First-principles data

HSE06+D3(BJ) predicts that a (010) slab of B₃AlP₂As₂ [Cm] (6.8 Å thick) has a calculated energy gap of 1.0 eV.

DFT-PBEsol predicts that AuCu3-type YSn₃ [Pm-3m] has a mean Fermi velocity ⟨v_F⟩ of 7.185 10⁵ m/s.

DFT-PBE gives a (11-20) slab of ordered MgS₀.₅Se₀.₅ [P3m1] (6.2 Å thick) a calculated energy gap of 2.8 eV.

DFT-r2SCAN predicts that Ba substituting for Y (site 1 of 2) in Y2TaNbO8 [C2] (1 in 4) has a net μ_spin per cell of 1 μB and a largest atomic spin magnetic moment of 0.180 μB.

PW91 predicts that a neutral Se_Sn center in a sheet of zirconium tin selenide (ZrSnSe₄) (36-atom supercell, referenced to the pure elements) (remark: doubtful: it includes the strain energy of another functional's geometry) has a formation energy E_f of 1.6 eV.

DFT-PBE gives Ti₆MoWC₂N₂ [C2] an average distance from W to its 3 nearest neighbors of 2.068 Å and an average distance from Mo to its 3 nearest neighbors of 2.073 Å.

DFT-PBEsol gives a (10-10)-oriented film of platinum chromium antimonide (PtCrSb₂) (≈7-Å-thick layer) an a-axis lattice constant of 4.127 Å, a unit cell dimension b of 5.444 Å, an average nearest-neighbor distance ⟨d_NN⟩ of 2.680 Å and a thickness excluding van der Waals radii of 5.772 Å.

r²SCAN+D3(BJ) predicts that a Ga_Sn center in niobium tin sulfide (NbSnS₄) [P-3m1] (1-in-4 replacement) has a density of states within about 0.4 eV of the Fermi energy of 0.438 states/eV per atom.

DFT-PBEsol gives a (010) slab of ordered Ge₀.₂₅Si₀.₇₅ [Pmn2₁] (7.8-Å-thick slab passivated with hydrogen) a CBM depth below vacuum of 3.6 eV.

PBE+D3(BJ) predicts that SiC [I-4m2] (biaxially strained by +0.5% in the (001) plane) has a calculated maximum bandgap in the neighbourhood of the Fermi energy of 1.320 eV and a calculated energy separation between the highest filled and lowest empty states of 1.320 eV. Measurements on unstrained SiC (3C) find a band gap of 2.3 eV (indirect; same value listed for 0 K and room temperature).

DFT (LDA) gives PdBiSb [P-1] a ΔH_f of -0.2 eV atom⁻¹.

DFT-PBEsol predicts that the (11-20) surface of InAlNSb [P3m1] (3.9 Å film) has a CBM depth below vacuum of 3.6 eV.